Zn6Ga2O9 (P-31m) by r²SCAN -> hydrogenic donor binding energy 6.5 meV, donor Bohr radius 45.0 angstrom, effective static dielectric constant seen by a point charge 24.6
Sr3Ga3Ge2SbO14 (P321) by r²SCAN -> hydrogenic donor binding energy 57.2 meV, donor Bohr radius 10.8 angstrom, effective static dielectric constant seen by a point charge 12.0
Sr3SnSe2S2 (P31) by r²SCAN+rVV10 -> hydrogenic donor binding energy 40.5 meV, donor Bohr radius 12.1 angstrom, effective static dielectric constant seen by a point charge 14.3
Zn4In3GaAs4Te4 (P1) by r²SCAN+rVV10 -> hydrogenic donor binding energy 5.5 meV, donor Bohr radius 100.7 angstrom, effective static dielectric constant seen by a point charge 13.1
CaMgSe2 (R-3m) by r²SCAN -> hydrogenic donor binding energy 46.46 meV, donor Bohr radius 11.1 angstrom, effective static dielectric constant seen by a point charge 13.7
CdSnS2 (R-3m) by r²SCAN+rVV10 -> hydrogenic donor binding energy 0.3 meV, donor Bohr radius 218.7 angstrom, effective static dielectric constant seen by a point charge 113.4
CuCdGaS3 (Cm) by r²SCAN -> hydrogenic donor binding energy 19.4 meV, donor Bohr radius 36.0 angstrom, effective static dielectric constant seen by a point charge 10.3
CuAu-I In0.5Al0.5As by r²SCAN -> hydrogenic donor binding energy 7.8 meV, donor Bohr radius 74.4 angstrom, effective static dielectric constant seen by a point charge 12.4